Computed values

Q: What does r²SCAN ΔSCF on r²SCAN+rVV10 geometries give for a Zr atom (in Cl3Zr; bonded to 3 Cl, and to 3 Ge of the surface) of the adsorbed product of the step ZrCl4 → ZrCl3* + Cl* on adsorbate-free Ge(100) with buckled Ge-Ge dimers in a p(2×2) arrangement (areal coverage of 0.78 per square nanometer) (remark: not checked against measurements; the product may have lower forms; less sure for a transition metal in a compound)?
A: The Zr 3d5/2 binding-energy shift excluding final-state relaxation, relative to Zr coordinated to 4 Cl in gaseous ZrCl4 is -0.96 eV.